First-principles data

Formula	Case	Theory	Result
α-cristobalite SiO2(101) with 4.9 Si-CH3 per nm²	recoil ejection of H from the surface, outermost H atom with 1 H-C bond to the surface, 5.198 eV recoil along the outward surface normal, 1.63 nm² cell, 0 K, single trajectory	r2SCAN molecular dynamics	local moment μ_H (within atomic spheres, t = 1.79 fs) 0.00 μ_B; local moment μ_H (within atomic spheres, t = 4.1 fs) 0.00 μ_B; local moment μ_H (within atomic spheres, t = 7.65 fs) 0.30 μ_B; local moment μ_H (within atomic spheres, t = 16.76 fs) 0.37 μ_B; local moment μ_H (within atomic spheres, t = 32.46 fs) 0.38 μ_B
β-Si3N4(0001) with 6.0 Si-H and 6.0 NH per nm²	recoil ejection of H from the surface, outermost H atom with 1 H-Si bond to the surface, 4.375 eV recoil along the outward surface normal, 1.50 nm² cell, 0 K, single trajectory	r2SCAN molecular dynamics	local moment μ_H (within atomic spheres, t = 1.94 fs) 0.00 μ_B; local moment μ_H (within atomic spheres, t = 4.3 fs) 0.00 μ_B; local moment μ_H (within atomic spheres, t = 7.55 fs) 0.26 μ_B; local moment μ_H (within atomic spheres, t = 11.97 fs) 0.32 μ_B; local moment μ_H (within atomic spheres, t = 17.65 fs) 0.35 μ_B
initially bare Si(100), with buckled dimers (p(2×2)), then modified (added HF: 5.1 per nm²)	recoil ejection of H from the surface, kick along the outward normal to the H atom, which has 1 H-Si bond to the surface and is outermost, 1.18 nm² cell at 0 K, one trajectory after a recoil of 3.707 eV	r2SCAN molecular dynamics	local moment μ_H (within atomic spheres, t = 2.14 fs) 0.00 μ_B; local moment μ_H (within atomic spheres, t = 4.98 fs) 0.00 μ_B; local moment μ_H (within atomic spheres, t = 9.32 fs) 0.33 μ_B; local moment μ_H (within atomic spheres, t = 15.59 fs) 0.36 μ_B